* diamond(111), with one H on each top C atom, after replacing 18.3 H per nm² by F, 0.88 nm² cell: r2SCAN+rVV10 number of cleaved back bonds in the supercell 0